{"formula": "NaDyTe2", "sg": "R-3m", "xc": "r2SCAN+rVV10", "incompressibility [GPa]": 35}
{"formula": "Hf6Sn3C4", "sg": "P-6m2, No. 187", "xc": "r2SCAN", "incompressibility [GPa]": 152}
{"formula": "Cs3MoO5", "sg": "Ibam, No. 72", "xc": "r2SCAN+U", "ρ_calc [g/cm³]": 4.53, "formation energy with respect to competing phases [meV atom⁻¹]": 60}
{"formula": "Y2Zr7P10", "sg": "C2/m", "xc": "a learned potential, on a structure that the potential relaxed and DFT didn't", "volume of the MLFF-optimized structure without DFT optimization [Å3/atom]": 19.53, "MLFF formation energy E_form of the MLFF-optimised structure without DFT re-optimisation [eV per atom]": -1.441, "machine-learned force field energy above the hull of competing phases (MLFF-optimised geometry, not optimised by DFT) [meV atom⁻¹]": 86}
{"formula": "Mg4NiO5", "sg": "Ama2, No. 40", "xc": "r2SCAN+U", "ΔH_f [eV per atom]": -2.61}
{"formula": "MgNiAl2", "sg": "P4/mmm, No. 123", "xc": "r2SCAN", "theoretical band gap [eV]": 0.00}
{"formula": "YAc8Sc7O24", "sg": "P-1", "case": "(110) surface", "xc": "r2SCAN", "surface energy [J m-2]": 1.22}
{"formula": "ScZr2TaSnC3", "sg": "P63mc", "case": "(10-11) surface", "xc": "r2SCAN", "surface energy [J m-2]": 1.93}
{"formula": "Sr2P2Se6", "sg": "P21/c, No. 14", "case": "silicon atom occupying a phosphorus lattice site (Si_P)", "xc": "the study of a defect (r2SCAN, against HSE06's band edges, with one trapped carrier's self-interaction removed)", "defect formation energy E_f (E_F at midgap, most favorable chemical potentials) [eV]": -0.16}
{"formula": "GdAg7CdSn3Te4Se8", "sg": "P1, No. 1", "xc": "r2SCAN+rVV10", "ΔH_f [eV per atom]": -0.38}
{"formula": "TiGe", "sg": "Pnma", "case": "interstitial He", "xc": "r2SCAN", "binding energy E_b of one inserted He atom [eV]": -3.56, "change in cell volume induced by one extra helium atom [Å3]": 8.0, "net cell magnetic moment change ΔM for one added He atom [μB]": 0.00}
{"formula": "Cs2HfO3 (100) surface", "sg": "Pnma, No. 62", "xc": "r2SCAN+rVV10", "surface energy [J m-2]": 0.34}